Within r2SCAN+rVV10, rhombohedral thallium gadolinium selenide TlGdSe2 in R-3m is found to have a Pugh's ductility index (B/G) of 1.74, a longitudinal wave speed cL of 3.27 km s⁻¹, a shear sound velocity of 1.86 km s⁻¹, an average sound velocity of 2.07 km s⁻¹, a characteristic Debye temperature Θ of 200 K and a κ_min of 0.41 W/mK.